Simulation summary

With BEEF-vdW on rev-vdW-DF2 geometries, we obtain for an ordered monolayer of the aminosilane C10H12F5NSi (O-H* + R-SiMe2(NMe2) → O-SiMe2R* + HNMe2, R = pentafluorophenyl) on hydroxylated α-quartz SiO₂(0001) (9.7 geminal silanols/nm²) (remark: not checked against measurements; a small difference, which magnifies errors; at one density or more, includes a rearrangement of the surface) a reaction energy per additional molecule as coverage goes from 2.44 to 3.25 nm⁻² (negative if favourable) of 1.8 eV. With r²SCAN, we obtain for the carbon–tantalum complex (CO–TaZr) in monoclinic ZrO₂ in P2₁/c (charge -1, on the O site with 4 Zr at 2.15 to 2.27 Å, atom: C with 1 Ta at 1.98 Å and 3 Zr at 2.18 to 2.24 Å, part of the defect) a C Bader charge q (ground state) of -1.69 e. With HSE06, we obtain for the calcium–tungsten complex (CaHf–WHf) in monoclinic HfO₂ in P2₁/c (net charge -2, spin quantum number 1, approx. C1 local symmetry) a N↑ − N↓ summed over all Ca atoms of 0.00 electrons, a N↑ − N↓ summed over all Hf atoms of 0.07 electrons, a N↑ − N↓ summed over all O atoms of 0.43 electrons and a N↑ − N↓ summed over all W atoms of 1.49 electrons. Calculations on a C atom (bonded to H and 2 C, and to O of the surface) of intact adsorbed CpH on 0.25 ML O(fcc)/Ir(111)-(2×2) (surface coverage 0.98 nm⁻²) with PBEsol ΔSCF on r2SCAN+rVV10 geometries (remark: its lab check passed, but had no case like this; a bond of the surface opens) yield a C 1s core-level binding energy (CLBE, Fermi-level reference, aligned to one measured peak) of 285.42 eV. Calculations on an O atom (of a hydroxyl; neighbours Ga at 1.90 Å (which has 4 O), Ga at 1.95 Å (5 O); H at 0.967 Å; 0.97 Å from the defect) at interstitial H (charge +1; as a hydroxyl; nearest metals Ga at 2.4 Å, Ga at 2.5 Å, Zn at 2.9 Å, In at 3.1 Å and Ga at 3.2 Å) in amorphous mixed oxide of indium, gallium and zinc in the atomic proportions 1:2:1 with LAK on r2SCAN geometries (remark: such values missed their lab check; a learned potential made the glass; the sign means little, as η is near 1) yield a NQCC C_Q for ¹⁷O of -7.20 MHz and an asymmetry parameter of the nuclear quadrupole interaction of 0.96. Calculations on a surface O atom (bonded to 2 Al, and to Sb of the adsorbate; accepting an H bond from O; 0.1 Å above the adsorbate-free surface's top heavy atom) beside the adsorbed product of the step O-H* + Sb(NMe2)3 → O-Sb(NMe2)2* + HNMe2 on hydroxylated α-Al₂O₃(0001) termination with 15.3 μ-OH/nm² (surface coverage 0.73 nm⁻²) with HSE06 ΔSCF on r2SCAN+rVV10 geometries (remark: its lab check passed, but had no case like this; the product may have lower forms; less sure, as electrons probably drifted into a level that the hole pulls down) yield an O 1s BE (vs. E_vac of the adsorbate-free surface, one-point calibration to experiment) of 534.36 eV and an O 1s binding energy shift relative to the substrate peak of 0.21 eV. With rev-vdW-DF2//r2SCAN+rVV10, we obtain for the etch step *OH + *OH → *O + H2O(g) (H2O forming from OH and a neighbouring OH; once the site has reacted with 2 HCl) on clean RuO₂(110) surface (1.18 nm² slab cell) (remark: not checked against measurements; its electronic state is in doubt; other bonds change too; r2SCAN+rVV10's magnetism here may be an artefact; the initial surface may have a lower form) a reaction energy with products at infinite separation, best site found of 1.69 eV. Calculations on interfacial diffusion of Ar at the Rh(111)/α-Al₂O₃(0001) coincidence interface with Al termination (commensurate 3:1 interface supercell, rotated 30°, Al₂O₃ strained -2.2%/-2.2%) with PBEsol (remark: the same calculation in r2SCAN missed its lab check; an idealized interface; the cell's two interfaces act on each other across the thin layer) yield a sum of migration energy along [1̄01] and any defect formation energy of 2.51 eV, a sum of migration energy along [12̄1] and any defect formation energy of 2.51 eV, a change in diffusion activation energy from bulk to boundary (direction of lowest activation energy) of -0.59 eV and an effective boundary activation energy with segregation, Q_gb + E_seg, minus the bulk activation energy (lowest-Q direction) of -3.29 eV. With optB88-vdW//rev-vdW-DF2, we obtain for the decomposition of surface-bound CHCCHCHO to surface-bound CHCHCCH and oxygen adatom on Rh(100) (remark: not checked against measurements) a ΔE_rxn (species adsorbed separately) of -0.05 eV. Calculations on heavily bismuth-doped ZnO (P63mc, 6.25% of the zinc replaced, 2.6×10²¹ dopant atoms/cm³) (without spin-orbit coupling, periodic arrangement of neutral dopant atoms, undoped bulk r2SCAN cell dimensions) with TASK on r2SCAN geometries (remark: not checked against measurements) yield a Fermi level referenced to the CBM in the charged, jellium-compensated undoped cell with as many conduction electrons of 1.741 eV. Calculations on a Ga atom (bonded to 5 O; 3.39 Å from the defect) at an O vacancy (charge +2; the missing O was bonded to 2 Ga and 1 Zn; nearest metals Ga at 2.1 Å, Ga at 2.4 Å, Ga at 2.8 Å, Ga at 3.0 Å and Zn at 3.2 Å) in amorphous mixed oxide of indium, gallium and zinc in the atomic proportions 1:4:1 with r²SCAN (remark: such values missed their lab check; a learned potential made the glass) yield a gallium-71 quadrupolar coupling C_Q of -9.2 MHz and an asymmetry parameter of the nuclear quadrupole interaction of 0.71. Calculations on the etch step Br(g) → Br (on its neighbour Si), with the surface's Si-Si parted (the first reaction of Br• near the Si-Si dimer bond of (*Si)2(*SiF)SiF) on (2×1) Si(100) with F on every dimer atom, one each (1.18 nm² slab cell) with rev-vdW-DF2//r2SCAN+rVV10 (remark: not checked against measurements; the path was followed in a higher electronic state; without the halogen atom's spin-orbit coupling) yield a ΔE_rxn (separated reactants → product) of -1.26 eV. With PBEsol ΔSCF on HSE06 geometries, we obtain for a Hf atom (bonded to 5 O at 1.94 to 2.21 Å; 2.7 Å from the defect's centre; 1.3 Å into the monoclinic HfO2 from the interface) at interstitial H (charge +1; 0.5 Å into the amorphous SiO2 from the interface) in a stack of interface model of monoclinic HfO₂(001) on a-SiO₂ (remark: atoms' shifts narrowly missed their lab check; one small model of the interface; the frozen core made Hf's shifts 21% too large in test molecules) a Hf 4f core-level shift relative to the same atom in the defect-free structure of 0.93 eV, an initial-state component of the Hf 4f CLS vs. the same atom in the defect-free cell of 0.93 eV and a core-hole screening contribution to the Hf 4f shift with respect to the same atom in the absence of the defect of 0.00 eV. Calculations on diffusion of the W self-interstitial along the (103)[010] symmetric tilt grain boundary in C11b WSi2 with PBEsol (remark: not checked against measurements; a path might leave an antisite behind; may depend on the cell's width) yield a migration barrier along [3̄01] of 3.84 eV, an excess migration barrier over bulk for the easiest direction of 0.65 eV and a migration barrier in the easiest direction minus the bulk's, plus the segregation energy of -2.59 eV. Calculations on the aqueous oxidation of the Ge-Si bond of GeH2(SiH3)-SiH3 (a cluster model of SiGe) by H2O2 (6 further explicit waters, etchant at 1 mol/L, an alternative to the lowest path found, one-step oxidation) with LC-ωPBE-D3(BJ)/SMD//B3LYP-D4 (remark: this method missed its lab check; ωB97M-V's barriers for Ge and SiGe are far above those from measured etch rates) yield a ΔG‡ at 25 °C (maximum rise in G from the reactants or any prior minimum) of 149.6 kJ mol⁻¹. With rev-vdW-DF2, we obtain for the fragmentation of surface-bound SiH₃SiH₂SiH₂ into SiH₂SiH₂ and SiH₃ adsorbates on NiSi(010) (Ni and Si in the terminating layer, unit cell edges b < a < c) (remark: not checked against measurements; an adsorbate has partly split; a pose with a barely broken bond is lower) a ΔE_rxn (species adsorbed separately) of -0.29 eV.